DFT results

crystal; case; theory; remark; E_ads of the molecule (negative = bound) [eV]
amorphous SiO2 with 4.1 OH/nm²; "(1,3-cyclohexadiene)(p-cymene)ruthenium adsorbed on a full inhibitor layer of acetic acid (bound by AcOH + OH* → C2H3O2* + H2O; 3.4 per nm²), surface cell area 1.45 nm²"; optB88-vdW//r2SCAN+rVV10; "not checked against measurements; one patch of a glass that a learned potential made; the slab has a lower form"; -1.16